(100)-oriented GaInP2 surface (space group Pmn2_1, no. 31), 10.0 Å film by HSE06@PBE → ionization energy 5.67 eV
diamond (C), (110) surface, 3.8 Å film, hydrogen-capped by GGA-PBEsol → ionization energy 3.88 eV
Zn2PBr (space group P3m1, no. 156), sheet, 4 layers by MS2 (remark: doubtful) → ionization energy 3.85 eV
HfSTe, sheet, under +2% of biaxial strain in its plane by HSEsol (remark: doubtful) → ionization energy 5.21 eV
SnO2, point defect P_O in a sheet, 7.14% P by GGA-PBEsol (remark: doubtful) → ionization energy 7.02 eV
(11-20)-oriented AgLi3PCl surface (space group R3m, no. 160), 10.6 Å film by WC → ionization energy 4.40 eV
(110)-oriented 3C-SiC surface, 12.4 Å film, hydrogen-capped by LDA → ionization energy 5.21 eV
InBi2SbS2Te4 (space group Pm, no. 6), sheet, 1 layer by HSE06@PBE (remark: doubtful) → ionization energy 5.41 eV
(11-20)-oriented SnMgSSe surface (space group R3m, no. 160), 7.8 Å film by LDA → ionization energy 4.88 eV
(100)-oriented GaRbF4 surface (space group I-4m2, no. 119), 14.8 Å film by GGA-PBE → ionization energy 8.49 eV
(001)-oriented ZrHfSr2O6 surface (space group P2_1/c, no. 14), 11.7 Å film by GGA-PBEsol → ionization energy 5.82 eV
CdHg2Te3, (010) film, about 14 Å thick ({110} on the underlying cubic axes), with S for the outermost Te by r²SCAN → ionization energy 5.45 eV
(100)-oriented theta-Al2O3 surface, 11.6 Å film by HSE06@PBE → ionization energy 8.31 eV
(001)-oriented GeSiO4 surface (space group P-42_1m, no. 113), 11.2 Å film by revPBE → ionization energy 6.14 eV
Janus SnSSe (space group P3m1), sheet, 2 layers by HSE06@PBE (remark: doubtful) → ionization energy 6.83 eV
InGaN2 (space group R3m), (11-20) surface, 8.5 Å film by r²SCAN → ionization energy 5.43 eV
Sb2OS2 (space group C2/m, no. 12), sheet, 1 layer by optB88-vdW → ionization energy 5.51 eV
Bi2Te3 (space group R-3m, no. 166), sheet, 3 layers by rev-vdW-DF2 → ionization energy 5.19 eV; vs observed: Bi2Te3 (R-3m): ionisation energy 5.3 eV (photoemission threshold)
InAl2P2As (space group P3m1), (11-20) surface, 6.0 Å film by GGA-PBE → ionization energy 5.46 eV
(100)-oriented tetragonal HfO2 surface, 5.3 Å film by GGA-PBEsol → ionization energy 4.65 eV
(010)-oriented BaPSe3 surface (space group P2_1/c, no. 14), 8.1 Å film by GGA-PBE → ionization energy 4.32 eV
3R-MoSSe (space group R3m), sheet, 1 layer by optB86b-vdW (remark: doubtful) → ionization energy 6.16 eV
HfZrO4 (space group I-4m2), (100) surface, 8.0 Å film by GGA-PBE → ionization energy 6.71 eV
InGa2P3 (space group Imm2), (010) surface, 11.8 Å film by GGA-PBEsol → ionization energy 5.28 eV